Simulation summary

With r2SCAN+rVV10, we obtain for a free-standing (111) film of 5 cation layers cut from polar orthorhombic (Pca21) HfO2 (polar axis c, with 6 H2O taken up on each face per 45 Å² cell) (remark: not checked against measurements) a total energy of the corresponding bulk phase relative to the bulk m-phase (P21/c) of 44.8 meV per cation.

Calculations on a freestanding Hf0.5Zr0.5O2 membrane with (111) faces and 2 cation layers, derived from the polar oIII polymorph (Pca2_1) (c as the polar axis, Hf and Zr alternating plane by plane, 4 O removed from each face of the 45 Å² slab cell with 2 F added for each one) with r2SCAN+rVV10 (remark: not checked against measurements) yield a total energy of the corresponding bulk phase relative to the bulk m-phase (P21/c) of 38.7 meV per cation.

Calculations on a freestanding ZrO2 membrane with (111) faces and 2 cation layers, derived from the polar oIII polymorph (Pca2_1) (polar axis along c, 4 H2O adsorbed on each surface per 46 Å² cell) with r2SCAN on r2SCAN+rVV10 geometries (remark: not checked against measurements) yield a total energy of the corresponding bulk phase relative to the bulk m-phase (P21/c) of 50.0 meV per cation.